## the gas-phase protolysis SiF4 + (CH3)3CNH2 → SiF3NHC(CH3)3 + HF
transition-state theory with Eckart tunneling on ωB97M-V//ωB97X-D3(BJ) results
remark: this method missed its lab check on rates
common logarithm of the limiting high-pressure reaction probability per collision at 100 °C: -17.5
common logarithm of the limiting high-pressure reaction probability per collision at 200 °C: -14.9
common logarithm of the limiting high-pressure reaction probability per collision at 300 °C: -13.2
common logarithm of the limiting high-pressure reaction probability per collision at 400 °C: -12.0

## short-circuited Pt/o-Hf0.5Zr0.5O2/Pt heterostructure (polar Pca2_1 phase, all layers (111)-oriented), 6 cation planes thick, ordered alloy, fcc Pt strained to fit the film, abrupt single-domain model, polarization counted from cubic fluorite, with Ta in place of all the outermost cations and 1/2 O added for each outermost cation at its top interface, polarized toward the top interface
RPBE on r²SCAN+rVV10 geometries results
remark: the same calculation in HSE06 missed its lab check; an electrode reconstructed
n-type SBH (polarization away from the interface): 2.04 eV
electron barrier height for polarization directed toward the interface: 1.82 eV
EF − EV at the interface that the polarisation points away from: 2.09 eV
Φp (P pointing toward the interface): 2.31 eV

## reaction HCOOH* → HCOO* + H* on Ru(10-15) precovered with 0.6 p-cymene per nm², 1.69 nm² cell, cymene: p-cymene
rev-vdW-DF2 results
remark: this method missed its lab check on clean surfaces' barriers; the search may have missed a lower arrangement of the layer; the clean surface's value is doubtful; the clean surface's cell may differ in width
ΔEa,app (covered − clean), with gas-phase reference states: -0.01 eV

## Mg/Hf co-doped rocksalt Al0.75Sc0.25N with 4.17% Mg and 4.17% Hf on the cation sites, stress-free, one quasi-random Al32Sc12Hf2Mg2N48 cell
DFT (PBEsol) results
remark: not checked against measurements
a-axis length: 4.208 Å

## CH3-terminated amorphous SiO2 (4.1 Si-CH3 nm⁻²), C atom (in a molecule with no bond to the surface; bonded to 2 H and 2 C; one of 2 alike) of intact adsorbed BuPO3H2, coverage 0.69 per nm²
HSE06 ΔSCF on r²SCAN+rVV10 geometries results
remark: not checked against measurements; one small patch, and a learned potential made the glass
core-level C 1s binding-energy shift (relative to C bonded to 2 H and 2 C in gaseous BuPO3H2, a mean over 2 such atoms): -0.93 eV

## rutile TiO2 (P4_2/mnm, #136), Al–Mg complex (AlTi–MgTi), charge 0, spin 1/2, about C1 symmetry, nucleus: Al with 6 O at 1.77 to 2.04 Å, part of the defect, 2.04 Å from the atom with the most spin
PBEsol on HSE06 geometries results
remark: a lower, rearranged state exists; the isotropic part lacks core polarization
a_iso(²⁷Al): -8.55 MHz
axial part b of the aluminum-27 hyperfine interaction (A∥ = A_iso + 2b): 0.97 MHz

## Ir(111)-(2×2) with 0.25 ML of O in fcc sites, C atom (bonded to 3 H and N; C-N 1.45 Å) of intact adsorbed AlH3(NMe3), coverage 0.98 per nm²
r²SCAN ΔSCF on r²SCAN+rVV10 geometries results
remark: not checked against measurements; at best metastable, as a reacted form is lower
core-level C 1s binding-energy shift (relative to C bonded to 3 H and N in gaseous AlH3(NMe3), after adding the adsorbate-free surface's work function): -2.10 eV
initial-state part of the C 1s shift (relative to C bonded to 3 H and N in gaseous AlH3(NMe3), after adding the adsorbate-free surface's work function): 0.62 eV
final-state (screening) part of the C 1s shift (relative to C bonded to 3 H and N in gaseous AlH3(NMe3), after adding the adsorbate-free surface's work function): -2.72 eV

## the aqueous cleavage of the Si-N bond of Si(NH2)2(OH)-NHSiH3 (a cluster model of silicon nitride) by water, 6 further explicit waters, in pure water, associative path
ωB97M-V/C-PCM//B3LYP-D4 results
remark: this method missed its lab check; in ωB97M-V/SMD it lies below a neighboring minimum, so is no barrier from that side
relative Gibbs energy of TS1 (Si-O formation, 25 °C, separated reactants taken as zero): 57.7 kJ/mol
free energy of the hydrogen-transfer transition state TS2 with respect to the isolated reactants at 25 °C: 53.9 kJ/mol
Gibbs free energy of TS3 (2 H transfers) relative to the separated reactants at 25 °C: 50.0 kJ/mol
relative Gibbs energy of TS5 (H transfer, 25 °C, separated reactants = 0): 35.2 kJ/mol
free-energy change at 25 °C on going from the separated reactants to the sixth transition state (cleavage of the Si-N bond): 25.0 kJ/mol

## pristine GaP(110), reaction H2Se(g) → SeH* + H* (dissociative adsorption; SeH goes to the Ga atom and H to the P atom) at two bonded surface atoms (bare Ga and bare P), 1.25 nm² cell
rev-vdW-DF2//r²SCAN+rVV10 results
remark: r2SCAN+rVV10 missed its lab check on barriers
transition-state energy above the adsorbed reactants: 0.66 eV
saddle-point energy relative to the reactant asymptote: -0.26 eV
Ea (reverse): 1.04 eV

## bixbyite In2O3, Mn-for-In substitution (MnIn), C2-symmetric In site, charge +2, 2 unpaired electrons, no free-carrier scattering
PBEsol (partly with r²SCAN force constants) + T-matrix and Boltzmann transport results
remark: the same calculation in r2SCAN missed its lab check on dopants that give free carriers; the defect's scattering is probably a little low; leaves out scattering by the defect's spin or reorientation
lattice heat conductivity for 1 × 10¹⁷ defects per cubic centimetre at 300 K: 12.8 W/(m K)
phononic thermal conductivity at 300 K with 1 × 10¹⁸ defects per cubic centimeter: 12.8 W/(m K)
κ_lat(300 K) at a defect concentration of 1×10¹⁹ cm⁻³: 12.6 W/(m K)
300 K lattice thermal conductivity at a defect density of 1E20 cm-3: 11.1 W/(m K)
300 K lattice thermal conductivity at a defect density of 1E21 cm-3: 7.20 W/(m K)

## second transition state in the aqueous cleavage of the Si-O bond of Si(OH)3-OSO2OH (a cluster model of SiO2 in sulfuric acid) by HO2⁻ (keeping its O-O bond), 3 further explicit waters, etchant at 1 mol/L, associative path; at this point: 2 H transfers
B3LYP-D4/C-PCM results
Si-O bond distance (bond to the leaving group): 1.823 Å
absolute value of the imaginary frequency: 449 cm^-1

## bare alpha-Al2O3 (1-102), C atom (bonded to H and 2 C; one of 3 alike) of intact adsorbed pyridine, coverage 0.82 per nm²
r²SCAN ΔSCF on r²SCAN+rVV10 geometries results
C 1s binding energy (referenced to the vacuum level of the adsorbate-free surface, calibrated to one measured line): 291.16 eV

## gas-phase dissociative electron attachment e⁻ + AlMe2(hmds) → AlMe(hmds)⁻ + CH3, hmds: bis(trimethylsilyl)amido
PBE0-D3(BJ)//ωB97X-D3(BJ) results
remark: not checked against measurements
thermodynamic energy threshold E_thr at 0 K: 2.43 eV

## the reactant complex of the gas-phase protolysis Ga(CH3O)F2 + CH3OH → Ga(CH3O)2F + HF, singlet
PW6B95-D3(BJ)//ωB97X-D3(BJ) results
remark: not checked against measurements
relative enthalpy at 298 K (vs. separated reactants): -97.7 kJ/mol

## gaseous AlMe(OMe)2, name: dimethoxo(methyl)aluminium
binary-encounter-Bethe (BEB) theory on Hartree-Fock orbitals with an ωB97M-V threshold results
remark: not checked against measurements
total electron ionization cross section at 12 eV: 0.213 Å²
total electron ionization cross section at 15 eV: 1.32 Å²

## gas-phase abstraction Ta((CH3)3CN)(N(CH3)2)3 + OH → Ta(CH3C(CH2)(CH3)N)(N(CH3)2)3 + H2O
ωB97X-D3(BJ) results
ΔS‡(298 K, 1 bar) relative to separated reactants on the doublet surface: -140.9 J/(mol K)
vibrational zero-point component of Δ‡H on the doublet PES referenced to the separated reactants: -4.3 kJ/mol

## BN (F-43m), recoiling N atom, bonded to 4 B, 184-atom cell at 0 K, kicked along [1 0.08 0.09], 55° from pointing at a bonded neighbour, on a line that passes 0.5 Å from the N atom 3.6 Å ahead, one trajectory after a recoil of 29.7 eV
r²SCAN molecular dynamics results
time at which the potential energy reaches its maximum: 25.8 fs
distance between the recoiling atom and its original site at the time of maximum PE: 2.35 Å
d_min(B–B) reached in the cell: 2.22 Å
d_min(B–N) reached in the cell: 1.26 Å
d_min(N–N) reached in the cell: 1.15 Å

## a-In–Ga–Zn–O with cation ratio In:Ga:Zn = 1:3:2, O atom (bonded to 1 Ga and 3 Zn; 2.88 Å from the defect) at interstitial H (charge -1; as H on metal; nearest metals Zn at 1.6 Å, Ga at 1.9 Å, Ga at 2.7 Å, Zn at 2.7 Å and Zn at 3.6 Å)
r2SCAN meta-GGA results
remark: such values missed their lab check; a learned potential made the glass; usually not the lowest form at this charge
¹⁷O quadrupolar coupling constant C_Q: 3.37 MHz
asymmetry ηQ of the quadrupole coupling tensor: 0.77

## bare In0.5Ga0.5As(110) surface, Cl atom (bonded to Ga of the surface) of reacted SiCl4 (split into Cl3Si (on As) and Cl (on Ga)), coverage 0.69 per nm²
r²SCAN on r²SCAN+rVV10 geometries results
remark: the alloy is an ordered stand-in; other products may be lower
Bader effective charge of chlorine in the ground state: -0.62 e
Cl Bader charge (core-hole state, incl. hole charge): 0.06 e
Bader electron gain ΔN of the adsorbate in response to core ionization (overestimates the transferred charge): 0.27

## *CH3CH(CH2)NCCH3 → *CH3C(CH2)NCCH3 + *H on the Co/Si-terminated CoSi2(110) facet
r²SCAN+rVV10//rev-vdW-DF2 results
remark: not checked against measurements; the surface itself rearranges
ΔE_rxn (species adsorbed separately): 0.30 eV

## fluorinated wurtzite ZnO(10-10) with 11.9 F per nm², surface O atom (bonded to 3 Zn; 2.7 Å below the adsorbate-free surface's top heavy atom) beside intact adsorbed SiMe3Cl, coverage 0.75 per nm²
PBEsol ΔSCF on r²SCAN+rVV10 geometries results
remark: its lab check passed, but had no case like this; the surface is metastable, as it has a lower form; at best metastable, as a reacted form is lower; a bond of the surface opens
O 1s binding energy (referenced to the vacuum level of the adsorbate-free surface, calibrated to one measured line): 536.55 eV
ΔBE(O 1s) vs. the substrate peak: -0.64 eV

## anatase TiO2 with 1 In for Ti and 1 F for O in 16 formula units, lowest arrangement found, stress-free, space group Pmm2
DD-PBE0 on r²SCAN+rVV10 geometries results
remark: not checked against measurements
calculated energy gap: 3.60 eV

## 6-atom Cu cluster on hydroxylated monoclinic HfO2(-111), with 2.3 terminal OH and 2.3 bridging OH per nm², lowest form found, unreacted with the surface
r²SCAN+rVV10 results
remark: this method missed its lab check
cluster binding energy per atom vs. separated adatoms on the surface (positive = bound): 1.17 eV

## Si0.5Ge0.5(100) (2×1) reconstruction with one Cl on each atom of the dimers, etch step (*Si)GeCl3 + *Si-Cl → *Si-*Si + GeCl4(g), where the two that stay were already bonded before the step (GeCl4 leaving, with a neighbour's Cl; once the site has reacted with 2 Cl2), at a site where one Ge atom starts bonded to Cl at 2.17, Cl at 2.17, Cl at 2.17, Si at 2.52 Å, 1.22 nm² cell
RPBE//r²SCAN+rVV10 results
remark: not checked against measurements; includes the strain of a crowded layer; one random arrangement of the alloy; the atom is taken from another neighbour than the equation's
ΔE to separated products, best site found: -2.23 eV